Calculated properties

Within optB88-vdW, Pt2SSe3 (#156) is found to have an average DOS within approximately ±0.4 eV of the Fermi level of 0.224 states/eV per atom. Within PBE+D3(BJ), the (110) surface of B1 LuS (7.5-Å-thick slab) is found to have a vacuum work function of 3.16 eV. Ag3AsS4 (P-43m) was studied in DFT-PBE (remark: doubtful), where its average DOS within approximately ±0.4 eV of the Fermi level equals 0.196 states/eV per atom. Within DFT-PBEsol, β-GaInO3 is found to have an a-axis length of 13.00 Å, a b of 3.230 Å, a lattice parameter c of 6.015 Å and a conventional unit-cell parameter β of 101.8 °. Within DFT-PBEsol, GaSc3O6 (#146) is found to have a mixing energy relative to Sc2O3 and Ga2O3 in the R-3c structure of 24.25 meV atom⁻¹. A neutral Al vacancy in MoAl12 (Im-3) (26-atom cell) was studied in DFT (LDA), where its average DOS within approximately ±0.4 eV of the Fermi level equals 0.416 states/eV per atom. Within DFT-PBEsol, Cu_Fe (next to 8 Co and 4 Pt) in Pt3Co3Fe2 (#115) (25% Cu-doped) is found to have an average DOS within approximately ±0.4 eV of the Fermi level of 1.027 states/eV per atom, a near-E_F spin polarization of -44.08 %, a net spin magnetisation per cell of 21.17 Bohr magnetons and a max. atomic spin moment m_s of 2.902 Bohr magnetons. V_Nb^{0} in Nb2Ta3C5 (#166) (supercell size: 40 atoms) was studied in DFT-PBE, where its average DOS within approximately ±0.4 eV of the Fermi level equals 0.309 states/eV per atom.